Calculated properties

compound, space group, functional, average electron effective mass [m_0]
scandium plutonium oxide ScPuO₅, "C2/c, no. 15", r2SCAN, 3.70
europium magnesium tungsten oxide Eu₂MgWO₆, "I4/m, no. 87", r2SCAN, 1.90
Rb2CoPd2S4, Fmmm, r²SCAN+rVV10, 1.20
ordered Cs₀.₅Na₀.₅MgAs, "P4mm, no. 99", r²SCAN+rVV10, 0.19